First-principles data

According to harmonic transition-state theory on RPBE//rev-vdW-DF2, SiH2F* → SiHF* + H* on Ir(111) (remark: the saddle is mainly another motion than the bond's breaking) has a decadic logarithm of the forward rate coefficient in s⁻¹ at 200 °C of 12.1, a decadic logarithm of the forward rate coefficient in s⁻¹ at 300 °C of 12.1, a decadic logarithm of the forward rate coefficient in s⁻¹ at 400 °C of 12.1 and a log10 of the reverse rate coefficient in s⁻¹ per surface site at 300 °C, for unit coverages of the reacting species of 3.5.

According to harmonic transition-state theory on RPBE//rev-vdW-DF2, the reaction H2O* → OH* + H* on Ru(10-15) precovered with 1.8 acac per nm² (1.69 nm² cell, acac: acetylacetonate) (remark: the barrier may be far too high, as the path may not begin at the reactant's lowest pose) has a decadic logarithm of the forward rate coefficient in s⁻¹ at 200 °C of 4.1, a decadic logarithm of the forward rate coefficient in s⁻¹ at 300 °C of 5.8, a decadic logarithm of the forward rate coefficient in s⁻¹ at 400 °C of 7.0 and a log10 of the reverse rate coefficient in s⁻¹ per surface site at 300 °C, for unit coverages of the reacting species of -0.4.

At the harmonic transition-state theory on RPBE//rev-vdW-DF2 level, the reaction SiI2CH3* → CH3* + SiI2* on Mo(110) (remark: a reactant or product has no intact minimum; further bonds break past the saddle) shows a decadic logarithm of the forward rate coefficient in s⁻¹ at 200 °C of -0.3, a decadic logarithm of the forward rate coefficient in s⁻¹ at 300 °C of 1.9 and a decadic logarithm of the forward rate coefficient in s⁻¹ at 400 °C of 3.4.

According to harmonic transition-state theory on rev-vdW-DF2, hydrogen-assisted abstraction Rh(CH2CHCH2)3* + H* → Rh(CH2CHCH2)2* + CH3CHCH2* on Rh(111) precovered with 12.7 H per nm² (1.57 nm² cell) (remark: this method missed its lab check on clean surfaces' barriers; the path may rise further; only an estimate, as no saddle converged; may be too fast, as any rise to the separated fragments isn't counted) has a 200 °C forward rate constant per site at unit coverages, log10(k/s⁻¹) of 7.2, a 300 °C forward rate constant per site at unit coverages, log10(k/s⁻¹) of 8.0 and a 400 °C forward rate constant per site at unit coverages, log10(k/s⁻¹) of 8.6.